First-principles data

r2SCAN+rVV10 predicts that aniline adsorbed on amorphous InGaZnO4 with 6.9 OH per nm² (1.16 nm² cell) (remark: one patch of a glass that a learned potential made; the slab has a lower form) has a d_min(N_molecule–Ga_surface) of 2.26 angstrom, a d_min(H_molecule–O_surface) of 1.95 angstrom and a total Bader charge of the adsorbed molecule of 0.09 e.